AlGa2N4P2Sc3 in Cm, #8 by PET-OMAD-S (machine-learned potential) => formation energy -0.85 eV atom⁻¹
UOs2 in P63/mmc by BEEF-vdW (remark: doubtful: it includes the strain energy of another functional's geometry) => formation energy -0.15 eV atom⁻¹
Al2C in P63/mmc by PET-OMAD-S (machine-learned potential) => formation energy 0.02 eV atom⁻¹
Ti6NO2 in P-31m by r2SCAN+D3(BJ) => formation energy -1.84 eV atom⁻¹
RhAg8 in I4/mmm by PBEsol => formation energy 0.09 eV atom⁻¹
Ag5Ba3 in Cmcm, #63 by PBEsol => formation energy -0.24 eV atom⁻¹
Ag2In in I41/amd by HSE06 (remark: doubtful: it includes the strain energy of another functional's geometry) => formation energy -0.05 eV atom⁻¹
CoCu2Sc3 in P4/mmm, #123 by MS-B86bl (remark: doubtful: it includes the strain energy of another functional's geometry) => formation energy -0.32 eV atom⁻¹